Calculated properties

Crystal & Functional & Smallest bond length between Zr of the adsorbate and Si of the surface [angstrom] & Shortest bond from adsorbate Zr to surface Zr [angstrom] & d_Zr–F of the adsorbed species [angstrom] \\
\hline
ZrF on Si-terminated ZrSi$_2$(021) (cell axes c < a < b) & rev-vdW-DF2 & 2.65 & 3.14 & 1.92 \\